1. an O vacancy with added H near the interface of amorphous La2O3 on amorphous HfO2, 0.5 Å into the amorphous HfO2 from interface 1: TASK (remark: one site in one model; a metastable level in HSE06; the same calculation in HSE06 missed its lab check) transition level above valence band of amorphous La2O3 (+1/0) 3.83 eV, transition level above valence band of amorphous La2O3 (0/-1) 3.54 eV
2. alpha-Al<sub>2</sub>O<sub>3</sub>, interstitial iridium (Ir<sub>i</sub>), charge +2, spin 1/2, about Ci symmetry, nucleus: O with 4 Al at 1.85 to 1.99 Å, 4.68 Å from the atom with the most spin, mean of 2 alike: PBEsol on HSE06 geometries isotropic ¹⁷O hyperfine coupling a -6.68 MHz, axial ¹⁷O hyperfine coupling b (A∥ = a + 2b) -1.12 MHz, quadrupole coupling eQVzz/h of ¹⁷O 2.14 MHz, net spin on the atom (in its Voronoi cell) 0.007 electrons
3. reaction AlH3(N(CH3)3)* → AlH3* + N(CH3)3* on Al/Ir-terminated IrAl(110) precovered with 6.8 Cl per nm², 1.02 nm² cell: harmonic transition-state theory on RPBE//rev-vdW-DF2 (remark: it may split as it lands; may be too fast, as any rise to the separated fragments isn't counted) log10 of the forward rate constant in s⁻¹ (200 °C) 11.2, log10 of the forward rate constant in s⁻¹ (300 °C) 11.7, log10 of the forward rate constant in s⁻¹ (400 °C) 12.2
4. gaseous RuS, name: ruthenium monosulfide: binary-encounter-Bethe (BEB) theory on G0W0 levels//ωB97X-D3(BJ) (remark: not checked against measurements) total electron-impact ionization cross section at 70 eV 11.4 Å², total electron-impact ionization cross section at 100 eV 10.8 Å², total electron-impact ionization cross section at 200 eV 8.35 Å², total electron-impact ionization cross section at 500 eV 4.83 Å², total electron-impact ionization cross section at 1000 eV 2.91 Å²
5. the gas-phase ion-pair formation e⁻ + BCl3(NMe3) → BCl3⁻ + NMe3⁺ + e⁻: CCSD(T)//ωB97X-D3(BJ) (remark: not checked against measurements) thermochemical threshold energy at 0 K 8.74 eV
6. MgO, interstitial copper (Cu<sub>i</sub>), charge +2, 1 unpaired electron, no free-carrier scattering: r2SCAN + T-matrix and Boltzmann transport (remark: this method missed its lab check on dopants that give free carriers; the defect's scattering is probably a little low; leaves out scattering by the defect's spin or reorientation; may not be converged in the phonon mesh) lattice thermal conductivity at 300 K (1e17 defects/cm³) 53.7 W/(m K), lattice thermal conductivity at 300 K (1e18 defects/cm³) 53.0 W/(m K), lattice thermal conductivity at 300 K (1e19 defects/cm³) 48.1 W/(m K), lattice thermal conductivity at 300 K (1e20 defects/cm³) 29.9 W/(m K), lattice thermal conductivity at 300 K (1e21 defects/cm³) 9.29 W/(m K)
7. the aqueous cleavage of the Sc-O bond of Sc(OH)2(H2O)-OSc(OH)2(H2O) (a cluster model of Sc2O3) by H2O2 (keeping its O-O bond), 3 further explicit waters, etchant at 1 mol/L, a path on which the metal first binds the new group: r2SCAN-D4/SMD//B3LYP-D4 (remark: this method missed its lab check; includes the metal's uptake of water; the metal may hold too few waters; forms with a further bridge, which can be much lower, were left out) Gibbs energy of the reactant complex relative to the separated reactants (25 °C) -74.7 kJ/mol, Gibbs energy of the first transition state relative to the separated reactants (Sc-O forms, 25 °C) -58.8 kJ/mol, Gibbs energy of the first intermediate relative to the separated reactants (with the bond whole and a new group other than water on the metal, 25 °C) -77.3 kJ/mol, Gibbs energy of the second intermediate relative to the separated reactants (with the bond whole and a new group other than water on the metal, 25 °C) -93.5 kJ/mol, Gibbs energy of the third transition state relative to the separated reactants (Sc-O breaks, 25 °C) -60.3 kJ/mol, Gibbs energy of the product complex relative to the separated reactants (25 °C) -75.0 kJ/mol
8. a-ZnSnO<sub>3</sub>, reaction Sn-O + H2 → Sn-H + H-O of one molecule with one Sn-O bond, mean over 2 typical bonds: r2SCAN on r2SCAN+rVV10 geometries (remark: barely checked against measurements; a learned potential made the glass; probably about 0.2 eV too low, to judge by coupled cluster on molecules; the search is unsure in glasses with a metal; reducing the cations instead may be far more favourable; many such bonds gave no path; the molecule may have easier ways to react; at some sites the attacked bond doesn't fully break) transition-state energy (relative to the free gas and the empty glass) 1.95 eV
9. amorphous Ga-Zn oxide (Ga:Zn = 2:1), Zn atom (bonded to 4 O at 1.90 to 2.14 Å), defect-free, quenched sample 5: LAK on r2SCAN geometries (remark: such values missed their lab check; a learned potential made the glass) quadrupole coupling C_Q of ⁶⁷Zn 29.6 MHz
10. zinc-blende InP (F-43m), N on P's site next to interstitial H, charge 0, C3v symmetry, local vibrational mode: the 4th highest of 4: r2SCAN meta-GGA (remark: may lie within the host's longitudinal optical band) share of the mode's kinetic energy (on the defect's N) 0.54, share of the mode's kinetic energy (on a nearby P, the highest in share of 3 such) 0.12, share of the mode's kinetic energy (on a nearby P, the 2nd highest in share of 3 such) 0.11, share of the mode's kinetic energy (on a nearby P, the 3rd highest in share of 3 such) 0.11, share of the mode's kinetic energy (on the defect's H) 0.04, angle of the motion from a ⟨111⟩ direction (for the defect's N) 0 degrees
11. O-deficient orthorhombic Pca2_1 ZrO<sub>2</sub> with uncompensated vacancies on 3.12% of the O sites, clamped to the polar phase's (001) plane at 0% biaxial strain, in its own lowest orientation, Zr32O62 cell: HSE06 on r2SCAN+rVV10 geometries (remark: not checked against measurements) highest filled level relative to the polar Pca21 film's (aligned at the anions) 0.00 eV, lowest empty level relative to the polar Pca21 film's (aligned at the anions) 0.00 eV
12. HfO<sub>4</sub>Zr (No. 7), substitutional rhodium impurity at the hafnium site (Rh<sub>Hf</sub>), polar orthorhombic phase, Hf and Zr in alternate (001) planes, charge 0, spin 1/2, about C1 symmetry, nucleus: Hf with 7 O at 2.02 to 2.35 Å, 3.44 Å from the atom with the most spin: HSE06 hybrid DFT (remark: hardly checked against measurements for such a metal; the isotropic part lacks core polarization) isotropic ¹⁷⁷Hf hyperfine coupling a 2.48 MHz, axial ¹⁷⁷Hf hyperfine coupling b (A∥ = a + 2b) 0.52 MHz
13. Pt on Si's site with added H near the interface of SiO2 on Si0.75Ge0.25(001) strained to Si, 3.4 Å into the Si0.75Ge0.25 from interface 1: HSE06 hybrid DFT (remark: one site in one model) net spin moment (charge state +1) 0.00 μB
14. indium gallium oxide (amorphous, 1 In per 5 Ga), Ga atom (bonded to 4 O; 3.61 Å from the defect) at an O vacancy (charge 0; the missing O was bonded to 1 In and 2 Ga; nearest metals Ga at 1.3 Å, Ga at 1.8 Å, In at 2.4 Å, Ga at 3.3 Å and Ga at 3.6 Å): r2SCAN meta-GGA (remark: not checked against measurements; a learned potential made the glass; with the core hole its sign may differ) initial-state Ga 1s binding-energy shift (relative to its element's mean in the defect-free film) -0.04 eV, initial-state Ga 1s binding-energy shift (relative to the same atom without the defect) 0.00 eV
15. CSi (No. 186), substitutional O on the C site at the (3,1) single Shockley stacking fault on the (0001) plane, 4H polytype, Zhdanov numbers counted towards the Si face, charge 0, relative to its cubic site in the bulk: r2SCAN (VASP) (remark: not checked against measurements; a lower structure may be missing) site energy (0.9 Å from the fault's middle towards the cation face, in cubic stacking) -0.019 eV, site energy (1.6 Å from the fault's middle towards the anion face, in cubic stacking) -0.136 eV, site energy (3.5 Å from the fault's middle towards the cation face, in hexagonal stacking) 0.113 eV, site energy (4.1 Å from the fault's middle towards the anion face, in hexagonal stacking) 0.081 eV, site energy (14.2 Å from the fault's middle towards the anion face, in hexagonal stacking) 0.145 eV
16. step Mo(acac)3* → Mo(acac)2* + acac* on the (110) face of molybdenum precovered by 8.0 CO adsorbates per nm², 1.75 nm² cell, acac: acetylacetonate: harmonic transition-state theory on optB88-vdW//rev-vdW-DF2 (remark: the same calculation in rev-vdW-DF2 missed its lab check on clean surfaces' barriers; a lower path may have been missed; may be too fast, as any rise to the separated fragments isn't counted) log10 of the forward rate constant in s⁻¹ (200 °C) 8.5, log10 of the forward rate constant in s⁻¹ (300 °C) 9.5, log10 of the forward rate constant in s⁻¹ (400 °C) 10.2